Zr2Hf (No. 191) was studied in DFT-r2SCAN, where its magnetic moment equals 0.00 μ_B/atom.